Simulation summary

Pb2MgSSe2 (Imm2) by MACE-MPA-0 (machine-learned potential) => heat of formation -0.75 eV atom⁻¹
SrGaP (P4/nmm) by HSE06 => density of states within about 0.2 eV of the Fermi energy 0.145 states/eV per atom
K2GaScO4 (P2/m) by LDA => heat of formation -2.58 eV atom⁻¹
La3Y3InGa2Ge3 (C2) by MACE-MPA-0 (machine-learned potential) => compression modulus 59 GPa
ZrMoSe3Te (P3m1), at 4 GPa by r2SCAN+rVV10 => density of states within about 0.2 eV of the Fermi energy 0.397 states/eV per atom
RbBa2TlI6 (R3) by PBEsol => lowest zone-centre optic mode frequency (negative when imaginary) 20.85 cm⁻¹, mean high-frequency relative permittivity 3.522, mean long-wavelength refractive index 1.877, signed birefringence (nε − nω) -0.024
CdYAsSe (R3m) by PBEsol0 => computed minimum vertical band gap 2.917 eV
Pb2HgS3 (C2/m) by SCAN+rVV10 => computed bandgap energy 0.57 eV
CuAgB2S2Se2 (C2), +0.8% isotropic strain within the (010) plane by PET-OMat-S (machine-learned potential) => strain-induced change in total energy 0.614 meV atom⁻¹, mean biaxial stress (tension positive) 0.753 GPa
Y2NbVO8 (I-4) by HSE06 => heat of formation -3.26 eV atom⁻¹
Mg4MoTeO10 (Amm2) by HSE06 => average distance d_avg from Mo to the 6 nearest atoms 1.908 Å
Hf3NbRh2 (P4/mmm) by PBEsol => C33 248.8 GPa, C44 66.13 GPa, unscreened plasma energy averaged over polarisation directions 4.522 eV, basal-plane Drude plasma energy ħω_p 5.187 eV, free-carrier plasma energy in the c direction 2.743 eV, orientationally averaged ρλ figure of merit 11.56 10⁻¹⁶ Ω m²